initially bare 4H-SiC(11-20), after adsorbing 14.9 Cl per nm², reaction HCl(g) → Cl(surface) + 1/2 H2(g), 1.07 nm² cell by HSE06//r2SCAN+rVV10 (remark: r2SCAN+rVV10 missed its lab check on metals; a rebuilt layer, which a real surface needn't reach) -> mean reaction energy (from zero up to this coverage) -0.71 eV
GaN(10-10) with 4.1 × 10¹⁴ OH cm⁻² replaced by F, starting from one OH per top Ga and one H per top N, reaction OH(surface) + HF(g) → F(surface) + H2O(g), 0.99 nm² cell by rev-vdW-DF2//r2SCAN+rVV10 (remark: not checked against measurements) -> mean reaction energy (from zero up to this coverage) -0.23 eV, mean reaction energy (from 2.0 per nm² up to this coverage) -0.23 eV
SrO-terminated tetragonal SrTiO3(001), hydroxylated and reconstructed, with bridging OH (two Sr each) and lattice OH, and Cl in place of 3.3 OH per nm², reaction OH(surface) + HCl(g) → Cl(surface) + H2O(g), 1.21 nm² cell by rev-vdW-DF2//r2SCAN+rVV10 (remark: not checked against measurements) -> mean reaction energy (from zero up to this coverage) -0.88 eV, mean reaction energy (from 1.7 per nm² up to this coverage) -0.77 eV